DFT results

hybrid DFT (HSE06) gives cubic ordered NbW$_{0.5}$Mo$_{0.5}$ (space group Fm-3m) a density of states within about 0.2 eV of the Fermi level of 0.506 states/eV per atom and a mean Fermi velocity of 9.099 10⁵ m/s.
DFT (PBEsol) gives cubic InPtSr(001) (space group P2$_1$3) (3.5 Å thick) a density of states within about 0.2 eV of the Fermi level of 0.911 states/eV per atom.
hybrid DFT (HSE06) gives the (100) surface of Fe3Ir (space group Pmmn) (8.0 Å film) a density of states within about 0.2 eV of the Fermi level of 0.349 states/eV per atom, a spin polarisation near the Fermi level of -35.79 % and a largest spin moment on one atom of 3.316 μB.
DFT (PBEsol) gives Ba3Sr2Pt (space group Immm) a density of states within about 0.2 eV of the Fermi level of 0.971 states/eV per atom, a shear modulus (Hill average) of 8.17 GPa, a Young's modulus (Hill average) of 20.47 GPa, a Poisson's ratio (Hill average) of 0.252, a longitudinal speed of sound in a polycrystal of 2.370 km/s and a transverse speed of sound in a polycrystal of 1.364 km/s.
DFT (r2SCAN) gives tetragonal Mo$_4$Nb$_5$(110) (space group I4/mmm) (13.6 Å thick) a density of states within about 0.2 eV of the Fermi level of 0.813 states/eV per atom.
DFT (PBEsol) predicts that orthorhombic AlCo$_3$Ti$_2$(100) (space group Cmmm) (6.2 Å thick) has a density of states within about 0.2 eV of the Fermi level of 0.889 states/eV per atom and a largest spin moment on one atom of 0.000 μB.
DFT (PBEsol) gives hexagonal InScZn(10-10) (space group P-62m) (6.6 Å thick) a density of states within about 0.2 eV of the Fermi level of 0.965 states/eV per atom.
r2SCAN+SOC gives monoclinic Ag$_3$Al$_5$ (space group Cm) a density of states within about 0.2 eV of the Fermi level of 0.239 states/eV per atom.
HSE03 predicts that cubic Mo$_3$NPd$_2$(001) (space group P4$_1$32) (5.1 Å thick) has a density of states within about 0.2 eV of the Fermi level of 0.734 states/eV per atom.
DFT (r2SCAN) predicts that rhombohedral FeIr$_2$Pd(11-20) (space group R-3m) (6.7 Å thick) has a density of states within about 0.2 eV of the Fermi level of 1.166 states/eV per atom, a spin polarisation near the Fermi level of 0.63 % and a largest spin moment on one atom of 3.215 μB.
hybrid DFT (HSE06) gives the (001) surface of La2SnO (space group P4/nmm) (9.2 Å film) a density of states within about 0.2 eV of the Fermi level of 0.173 states/eV per atom.
mBEEF gives hexagonal Pd$_2$RhSn$_3$Y$_3$(10-10) (space group P-62m) (19.5 Å thick) a density of states within about 0.2 eV of the Fermi level of 0.487 states/eV per atom.